clean (101̄0) surface of AlN, C atom (in C12H10Co2O6; bonded to O and Co, and to N of the surface; one of 2 alike) of reacted dicobalt hexacarbonyl tert-butylacetylene (rearranged), coverage 0.59 per nm² by r2SCAN+rVV10 (remark: other products may be lower) → bond length C-O 1.28 Å, bond length C-Co 1.98 Å, bond length C-N (to the surface) 1.39 Å, height above the adsorbate-free surface's top heavy atom 1.3 Å
bare C54-phase TiSi₂(001), C atom (bonded to O and Co, and to 2 Si and Ti of the surface; one of 4 alike) of intact adsorbed dicobalt hexacarbonyl tert-butylacetylene, coverage 0.64 per nm² by r2SCAN+rVV10 (remark: the thin slab distorts; the surface is metastable, as it has a lower form; partly dissociated, with a bond stretched by over 18%) → bond length C-O 1.32 Å, bond length C-Co 1.91 Å, shortest bond length C-Si (to the surface) 1.93 Å, longest bond length C-Si (to the surface) 2.12 Å, bond length C-Ti (to the surface) 2.18 Å, height above the adsorbate-free surface's top heavy atom 1.4 Å
bare Al(111), C atom (bonded to 2 O, and to Al of the surface) of intact adsorbed CO2, coverage 0.91 per nm² by r2SCAN+rVV10 (remark: at best metastable, as a reacted form is lower) → bond length C-O 1.30 Å, bond length C-Al (to the surface) 2.06 Å, height above the adsorbate-free surface's top heavy atom 1.6 Å
clean hexagonal La₂O₃(0001), C atom (bonded to O and Mo, and to O of the surface) of intact adsorbed Mo(CO)6, coverage 0.83 per nm² by r2SCAN+rVV10 (remark: a bond of the surface opens) → bond length C-O 1.35 Å, bond length C-Mo 2.26 Å, bond length C-O (to the surface) 1.25 Å, height above the adsorbate-free surface's top heavy atom 1.6 Å
clean (111) surface of Cu₂O, C atom (bonded to O and 2 C) of intact adsorbed hexafluoroacetylacetone (enol), coverage 0.81 per nm² by r2SCAN+rVV10 (remark: another termination may be more stable; the surface is metastable, as it has a lower form; includes a rearrangement of the slab; at best metastable, as a reacted form is lower) → bond length C-O 1.24 Å, shortest bond length C-C 1.44 Å, longest bond length C-C 1.55 Å, height above the adsorbate-free surface's top heavy atom 1.9 Å
(0001) face of wurtzite-structure ZnO after hydroxylation, carrying 5.6 OH bridges per nm², C atom (in C10H14InO4; bonded to O and 2 C; one of 4 alike) of the adsorbed product of the step O-H* + In(acac)3 → O-In(acac)2* + Hacac, coverage 0.92 per nm² by r2SCAN+rVV10 (remark: the slab has an unscreened polarization field; the product may have lower forms) → bond length C-O 1.27 Å, shortest bond length C-C 1.41 Å, longest bond length C-C 1.50 Å, height above the adsorbate-free surface's top heavy atom 2.5 Å